Calculated properties

ZnHf(BO3)2 (R-3) / HSE / calculated band gap: 6.57 eV